DFT results

Task: estimate the r2SCAN result for CO4Ti8(201) (space group P-4m2, tetragonal).
Answer: surface energy 1.9 J/m^2

Task: estimate the r²SCAN+rVV10 result for Ga3MoN20O56(110) (space group P1, triclinic) (remark: perhaps lowered by a distortion).
Answer: surface energy 0.2 J/m^2

Task: estimate the r2SCAN result for the (101) surface of palladium indium germanide (Pd7InGe2) (space group I4/mmm, tetragonal).
Answer: surface energy 1.3 J/m^2

Q: What does r2SCAN give for the (301) surface of SrZn (space group Pnma)?
A: The surface energy is 0.6 J/m^2.

Task: estimate the r2SCAN result for the (100) surface of Sr16Co7ScNb8O48 (space group Fm-3m) (no spin).
Answer: surface energy 1.3 J/m^2

Task: estimate the r2SCAN result for intermetallic BaSn3(10-10) (space group P63/mmc, hexagonal).
Answer: surface energy 0.4 J/m^2

Q: What does r²SCAN+D4 give for Ge3Te4(10-17) (space group R-3m, rhombohedral)?
A: The surface energy is 0.3 J/m^2.

Task: estimate the r2SCAN result for the (210) surface of NbNiB2 (space group Pnma) (no spin).
Answer: surface energy 2.8 J/m^2

Q: What does r²SCAN+rVV10 give for ordered In0.25Al0.75Sb(210) (space group P-43m, cubic)?
A: The surface energy is 0.8 J/m^2.

Task: estimate the r2SCAN result for the (001) surface of strontium calcium copper oxide (Sr4Ca11CuO16) (space group I4/mmm, tetragonal).
Answer: surface energy 0.6 J/m^2

Task: estimate the PBEsol result for the (104) surface of yttrium iridium silicide (YIr2Si2) (space group I4/mmm, tetragonal).
Answer: surface energy 2.0 J/m^2

Task: estimate the r2SCAN result for the (10-10) surface of zinc gallium selenide (Zn3Ga2Se6) (space group R3, rhombohedral).
Answer: surface energy 0.5 J/m^2